TlMoO₆P in Fddd was studied in HSE06, where its complexity factor of the electrons in HSE06 equals 1, its electron mass in HSE06, in the lightest direction equals 2.60 mₑ, its electron mass in HSE06, in the heaviest direction equals 7.60 mₑ, its least vertical distance from the electrons' band to the next, near its edge, in HSE06 equals 0.08 eV, its assured complexity factor of the electrons in HSE06 equals 1 and its assured density-of-states mass of the electrons in HSE06 equals 3.19 mₑ.
ZrCuSiAs-type MnLaAsO was studied in Boltzmann equation in r²SCAN, where its mean width of the phonons, as a share of their frequency, in r2SCAN at 300 K equals 1.1 %.
InPdLu in P6̄2m was studied in r2SCAN, where its volume equals 20.7 Å³/atom.
Within r²SCAN, harmonic, NiY₄S₃ in P2/c is found to have a top of the phonon spectrum by r2SCAN of 287 cm⁻¹, a lowest phonon among the waves that double the cell (negative if imaginary) by r2SCAN of 45 cm⁻¹, a ratio of the lowest phonon gap's upper edge to its lower (1 if there is no gap) by r2SCAN of 1.16 and a harmonic heat capacity per volume at 298 K by r2SCAN of 1.789 MJ/(m³·K).
Within r2SCAN, AlAg₃Mg in P2₁/c is found to have a root-mean-square Fermi velocity of 8.84 10⁵ m/s, a plasma frequency along a of 5.59 eV, a plasma frequency along b of 5.95 eV and a plasma frequency along c of 5.73 eV.
SnRb₂As₂ in Ibam was studied in r²SCAN+rVV10, where its shear modulus equals 7 GPa and its Young's modulus equals 19 GPa.
FeMnSi₂ in P2₁ was studied in r²SCAN+DMFT at 600 K with a fixed double counting, paramagnetic, with an assumed rate for phonons (remark: with mostly assumed scattering), where its resistivity at 600 K by DMFT equals 202 μΩ cm.
Within HSE06 with independent particles, at long wavelengths, In₂TeS₂ in Cc (wavelength: 248) is found to have a long-wave refractive index by independent particles on HSE06's bands of 2.56 and a long-wave birefringence by independent particles on HSE06's bands of 0.195.
In₂TeS₄ in I4/m was studied in r2SCAN, where its density equals 4.31 g/cm³, its energy above competing phases equals 47 meV/atom and its cohesive energy equals 3.20 eV/atom.
Ag2HgGeSe3S in P1 was studied in r²SCANh, where its static dielectric constant equals 13.6.
ordered Ta₀.₅Nb₀.₅C in R3̄m was studied in Ziman's formula (on r²SCAN's electron-phonon coupling, with PBEsol's spin-orbit correction), where its rise of the phonon-limited resistivity with temperature at 300 K in r2SCAN, with any correction for spin-orbit coupling equals 0.398 % per K.
orthorhombic perovskite strontium stannate in Pnma was studied in r2SCAN, where its lattice thermal conductivity in its best direction at 300 K by the Boltzmann equation in r2SCAN equals 5.02 W/(m K).
rubidium tellurite (Rb₂TeO₃) in C2/m was studied in PBE0, where its formation energy equals -1.47 eV/atom.
InSbSe₄ in P2/m was studied in r²SCAN+rVV10, where its bulk modulus equals 33 GPa.
Within AMSET without the carriers' screening of phonons (r²SCAN's bands fitted to HSE06's, with spin-orbit coupling), SrTe₂ in I4/mcm is found to have a Seebeck coefficient with 10¹⁹ holes per cm³ at 600 K by AMSET of 296 μV/K, a mobility of holes at 600 K by AMSET along the second-best axis of 43 cm²/(V s), a rate at which polar phonons scatter holes in the pure crystal at 600 K of 142.7 per ps, a share of polar phonons in the pure crystal's scattering of holes at 600 K of 97 %, a ratio of the best axis's peak power factor with holes at 600 K by AMSET to the worst axis's at that doping of 8.0 and a peak power factor with holes at 600 K by AMSET along the best axis of 9.0 μW/(cm K²).
Within r²SCAN+U, NaCa3MgFeSi4O14 in P1 (remark: the magnetic order is undecided) is found to have a largest atomic moment of 3.82 μB, a magnetisation of 0.19 T and a lead of parallel spins over the best other order of 0.0 meV per magnetic atom.
ordered Sc₀.₅In₀.₅N in Pna2₁ was studied in r2SCAN, where its formation energy equals -0.99 eV/atom.
InSiS₃ in R3̄ was studied in r2SCAN, where its electronic permittivity by r2SCAN equals 6.27.
Ir₂Y₂Si in C2/m was studied in r2SCAN, where its volume equals 19.8 Å³/atom.
Within HSE06, Ba₂SiTe₄ in P2₁ is found to have a calculated least direct gap of 2.01 eV and a calculated band gap with spin-orbit coupling of 1.75 eV.
Mn₂YB₆ in Immm was studied in r²SCAN+DMFT at 600 K with a fixed double counting (remark: with mostly assumed scattering), where its paramagnet's electronic thermal conductivity at 600 K by DMFT equals 15.2 W/(m K).
V2ZnC in P63/mmc was studied in r2SCAN, where its volume equals 11.8 Å³/atom.
Within PBEsol, the (10-1) surface of Hf6N5 in C2/m is found to have a surface energy of 1.76 J/m2.
Within r²SCAN+rVV10, the (001) surface of KSbS2 in C2/c is found to have an ionization potential of 4.86 eV.
InAsTe₃ in R3m was studied in HSE06, where its calculated least direct gap equals 0.91 eV.
AlZnBS₄ in I4̄ was studied in HSE06, where its formation energy equals -0.87 eV/atom.
Within Boltzmann equation in the hybrid HSE06, Er2GaTe in Cmcm is found to have a share of the lattice thermal conductivity that is tunnelling between modes at 300 K by the Boltzmann equation in HSE06 of 2.00 % and a mean width of the phonons, as a share of their frequency, at 300 K by the Boltzmann equation in HSE06 of 1.00 %.
A (001) slab of lithium chlorosulfonate (LiSO₃Cl) in C2/m was studied in r2SCAN, where its surface energy equals 0.03 J/m2.
CuSrGe in P6̄m2 was studied in r2SCAN, where its spin polarisation of the current, negative for the minority spin equals 0.00 %, its lowest plasma frequency of any direction equals 2.18 eV, its highest plasma frequency of any direction equals 5.58 eV, its resistivity times mean free path equals 14.7 10⁻¹⁶ Ω m², its resistivity times mean free path, along the best axis equals 11.3 10⁻¹⁶ Ω m² and its resistivity times mean free path, along the worst axis equals 38.1 10⁻¹⁶ Ω m².
Within r²SCAN+U, V₂In₂O₇ in C2/m is found to have a density of 5.02 g/cm³ and an energy above competing phases of 26 meV/atom.
Zn₂CaSe₃ in Cc was studied in a fit to the RPA's screening (on r²SCAN's bands), where its inverse range of the screening equals 1.18 Å⁻¹.
Within HSE06, with r²SCAN's spin-orbit correction, SiTeS in P2₁/c is found to have a calculated band gap in the photodiode of 2.65 eV.